First-principles data

crystal, symmetry, system, experimental value, theory, remark, result
monoclinic lutetium oxide, -, -, Lu2O3 (Ia-3): band gap = 5.5 eV, HSE, -, calculated Eg^dir 5.693 eV
IrSbP, P21/c, -3% (001) biaxial strain, -, GGA-PBEsol, doubtful, mean clamped-ion dielectric constant 18.60; static refractive index n(0) averaged over directions 4.313
Sn4CdSeTe4, R3m, lattice fixed to that of Sn4GeSeTe4, -, HSE, -, calculated bandgap 0.20 eV
scheelite-type SrMoO4, I41/a, "+1.5% biaxial strain in the (001) plane, other dimensions held", -, PET-MAD-S 1.6 (machine-learned potential), -, strain-induced change in total energy 3.563 meV atom⁻¹; mean in-plane stress (negative in compression) 2.511 GPa
Ti2VPt, P4/mmm, -, -, OFR2, -, V/N 15.0 Å^3/atom
Hf2Ge, I4/mcm, -1% biaxial strain in the (001) plane, -, r²SCAN, without LO-TO splitting, highest-frequency Γ mode without LO–TO splitting 253 cm^-1
Cs2NaRhCl6, Fm-3m, -, -, GGA-PBEsol, -, average electron effective mass 0.70 m0
BaSbAsO6, P312, -, -, r²SCAN, -, V/N 14.7 Å^3/atom